According to WC, Cr1 K1 O8 S2 (No. 147) (remark: doubtful: it includes the strain energy of another functional's geometry) has a formation energy from the elements of -1.70 eV per atom. In experiments on Cr1 K1 O8 S2 (trigonal), the formation enthalpy is -2352 kJ/mol.

At the r2SCAN+rVV10 level, Sb4S3 (R-3m) (+2% biaxial strain in the (0001) plane, other dimensions held) shows a strain-induced change in total energy of 7.852 meV atom⁻¹ and an average in-plane stress (tensile positive) of 2.360 GPa.